{"formula": "TlAlF4", "sg": "P4/mmm", "xc": "HSE06", "lowest optical-branch frequency at the BZ center (negative for an imaginary mode) [cm⁻¹]": 19.53}
{"formula": "In5PAs2Sb2", "sg": "C2/m", "case": "sheared by +2.25% between the [001] and [010] axes", "xc": "PET-MAD-S 1.6 (machine-learned potential)", "lowest optical-branch frequency at the BZ center (negative for an imaginary mode) [cm⁻¹]": 23.23}
{"formula": "BaAgAu2Zn", "sg": "I-4m2", "xc": "PBEsol", "lowest optical-branch frequency at the BZ center (negative for an imaginary mode) [cm⁻¹]": 40.08}
{"formula": "ordered Ta1.5Nb0.5Mo", "sg": "P4/mmm", "xc": "PET-OMat-S (machine-learned potential)", "lowest optical-branch frequency at the BZ center (negative for an imaginary mode) [cm⁻¹]": 60.99}
{"formula": "Cd3ZnSe2Te2", "sg": "R3m", "xc": "optPBE-vdW", "lowest optical-branch frequency at the BZ center (negative for an imaginary mode) [cm⁻¹]": 22.36}
{"formula": "HfSiCSn", "sg": "R3m", "case": "at the lattice parameters of GeSiCSn", "xc": "PET-OMat-S (machine-learned potential)", "lowest optical-branch frequency at the BZ center (negative for an imaginary mode) [cm⁻¹]": -76.09}
{"formula": "L21 MnRh2Sn", "xc": "HSE06", "lowest optical-branch frequency at the BZ center (negative for an imaginary mode) [cm⁻¹]": 174.2}
{"formula": "Li2BaCaAs2", "sg": "P-3m1", "case": "at the lattice parameters of Li2BaCaP2", "xc": "MACE-MPA-0 (machine-learned potential)", "lowest optical-branch frequency at the BZ center (negative for an imaginary mode) [cm⁻¹]": 84.86}
{"formula": "HfNbSe2Te2", "sg": "P-3m1", "xc": "r2SCAN+rVV10", "lowest optical-branch frequency at the BZ center (negative for an imaginary mode) [cm⁻¹]": 22.53}
{"formula": "Mg2Cd4TeSSe4", "sg": "C2/m", "case": "-2.25% biaxial strain parallel to (001)", "xc": "r²SCAN", "lowest optical-branch frequency at the BZ center (negative for an imaginary mode) [cm⁻¹]": 32.60}
{"formula": "Ba2SrPbPt2O6", "sg": "Cm", "case": "-0.8% biaxial strain parallel to (010)", "xc": "r²SCAN", "lowest optical-branch frequency at the BZ center (negative for an imaginary mode) [cm⁻¹]": 30.20}
{"formula": "Ba2Zn2BiSbF2", "sg": "P4mm", "xc": "r²SCAN", "remark": "doubtful", "lowest optical-branch frequency at the BZ center (negative for an imaginary mode) [cm⁻¹]": 32.26}
{"formula": "TaWSe2Te2", "sg": "P3m1", "xc": "r2SCAN+rVV10", "lowest optical-branch frequency at the BZ center (negative for an imaginary mode) [cm⁻¹]": 20.16}
{"formula": "MoOBr2I2", "sg": "C2/m", "xc": "r2SCAN+rVV10", "lowest optical-branch frequency at the BZ center (negative for an imaginary mode) [cm⁻¹]": -96.01}
{"formula": "WNbS3Te", "sg": "P3m1", "xc": "r2SCAN+D3(BJ)", "lowest optical-branch frequency at the BZ center (negative for an imaginary mode) [cm⁻¹]": 27.19}
{"formula": "AuRh", "sg": "P-6m2", "xc": "HSE06", "lowest optical-branch frequency at the BZ center (negative for an imaginary mode) [cm⁻¹]": 79.35}